CdZnCuTi (space group Pmmm); rSCAN; density of states within about 0.2 eV of the Fermi level: 0.703 states/eV per atom
ZrHfO (space group P3m1); HSE06; density of states within about 0.2 eV of the Fermi level: 0.206 states/eV per atom; mean Fermi velocity: 7.378 10⁵ m/s; shear modulus (Hill average): 113.0 GPa; Young's modulus (Hill average): 280.9 GPa; elastic constant C11: 334.9 GPa; elastic constant C12: 99.38 GPa